Simulation summary

Q: What does DFT (r2SCAN) give for AlGa₄InP₆ in #25 (uniaxially strained by +2% along [001])?
A: The V/N is 21.3 Å³/atom.

Task: estimate the N12-SX result for C₆H₈B₂O₄ in #2 ((010) in-plane biaxial strain of -1.2%).
Answer: conduction-band effective mass 1.88 m₀